Task: estimate the r²SCAN result for Sn at a substitutional site next to a F interstitial defect (Sn_Ge–Fᵢ) in diamond-cubic germanium (No. 227) (at the experimental lattice parameters, q = +1, point group C1, nearly Cs).
Answer: bond length F-Ge (at the defect, 64-site cell, one k-point) 1.887 Å and net spin moment 0 μB